First-principles data

1. rhombohedral Ga<sub>2</sub>Al<sub>3</sub>N<sub>4</sub>P (space group R3m), nitrogen-site arsenic (site 3 of 4), on 1 of 12 sublattice sites: PBEsol (remark: doubtful: it relaxed to a cell whose proportions differ from the given one's by over 8%) substitution energy E<sub>sub</sub> 2.35 eV
2. rhombohedral La<sub>4</sub>AgZn<sub>2</sub>Al (space group R-3m), aluminum-site silicon, on 1 of 4 sublattice sites: PBEsol substitution energy E<sub>sub</sub> -0.58 eV
3. Sn2InSbSe5 (space group P21), Al substituting for Sn (2-fold site), 1 in 8: r2SCAN+rVV10 (remark: doubtful) substitution energy E<sub>sub</sub> 0.12 eV
4. tetragonal GeS<sub>2</sub> (germanium(IV) sulfide) (space group I-42d), germanium-site indium, on 1 of 16 sublattice sites: HSE06 substitution energy E<sub>sub</sub> 1.26 eV
5. La2YSb2 (space group P4/mbm), Ga substituting for Sb, 1 in 16: PET-MAD-S 1.6 (machine-learned potential) substitution energy E<sub>sub</sub> 1.61 eV
6. Hf4AuZnC2 (space group P-6m2), B substituting for C, 1 in 8: PBEsol substitution energy E<sub>sub</sub> 1.20 eV
7. rhombohedral Ba<sub>3</sub>Mg<sub>2</sub>Al<sub>7</sub> (space group R-3m), aluminum-site silicon (6-fold site), on 1 of 28 sublattice sites: HSE06 (remark: doubtful) substitution energy E<sub>sub</sub> 0.11 eV
8. β-SrGeP<sub>2</sub>O<sub>8</sub>, germanium-site tin, on 1 of 4 sublattice sites: PBEsol substitution energy E<sub>sub</sub> 0.01 eV
9. hexagonal Ti<sub>2</sub>PSb (space group P6<sub>3</sub>/mmc), antimony-site germanium, on 1 of 8 sublattice sites: PBEsol substitution energy E<sub>sub</sub> 0.43 eV
10. β-Li3TaO4 (space group C2/c), Ge substituting for Ta, 1 in 4: SevenNet-0 (machine-learned potential) substitution energy E<sub>sub</sub> 6.10 eV
11. trigonal InSnSb (space group P3m1), indium-site zinc, on 1 of 9 sublattice sites: HSE06 (remark: doubtful: it includes the strain energy of another functional's geometry) substitution energy E<sub>sub</sub> 0.30 eV
12. CdHgZn2Te4 (space group P-4m2), Ga substituting for Hg, 1 in 4: PBEsol substitution energy E<sub>sub</sub> 0.43 eV
13. Ti5ZnAl2 (space group C2/m), Pb substituting for Al, 1 in 8: PET-OMat-S (machine-learned potential) substitution energy E<sub>sub</sub> 1.33 eV
14. tetragonal GaSiTe<sub>4</sub> (space group I-4), tellurium-site iodine, on 1 of 20 sublattice sites: vdW-DF2 (remark: doubtful: it includes the strain energy of another functional's geometry) substitution energy E<sub>sub</sub> -0.82 eV
15. A15 Nb3Sn (space group Pm-3n), Ni substituting for Sn, 1 in 8: PBEsol substitution energy E<sub>sub</sub> 1.17 eV
16. tetragonal MgPt<sub>5</sub>As (space group P4/mmm), arsenic-site silicon, on 1 of 4 sublattice sites: MS0 substitution energy E<sub>sub</sub> -0.78 eV